Calculated properties

According to RPBE on r²SCAN geometries, a neutral vacancy on the C sublattice in tantalum carbide (TaC) (Fm-3m, #225) (rich limits from the elemental reference phases or the onset of spontaneous vacancy formation, neglecting secondary compound phases) (remark: not checked against measurements) has a formation energy under Ta-rich conditions of 0.00 eV and a formation energy under C-rich conditions of 0.42 eV. At the DLPNO-CCSD(T)/CBS//B3LYP-D4 plus ωB97M-V/SMD solvation level, the SiF3-SiH3 + HO2⁻ reaction in water (Si–Si bond oxidation, silicon cluster model) (3 additional explicit water molecules, 1 M etchant, stepwise oxidation) (remark: this method missed its lab check; no saddle was found, so a constrained structure stands in for it) shows a G_rel of the 1st TS (forming Si–O bond, 25 °C, zero at separated reactants) of 31.3 kJ mol⁻¹.